Calculations on the bound O–vacancy pair, with the vacancy on the Si site, in NiSi in Pnma, no. 62 (O with 1 Si and 3 Ni neighbors) with r²SCAN (remark: not checked against measurements) yield a ZPE-uncorrected E_bind(O_i–vacancy) with attraction taken as positive of 1.09 eV and an Eb of interstitial O to the vacancy (with ZPE, Eb > 0 for attraction) of 1.11 eV.